Calculated properties

Compound  Space group  Method  Longitudinal acoustic velocity (polycrystalline average) [km/s]  Aggregate shear-wave velocity VS [km/s]  Debye temperature from elastic constants [K]
Cs₄SeS₄  P4̄3m  PET-MAD-S 1.6 (machine-learned potential)  2.646  1.452  143.6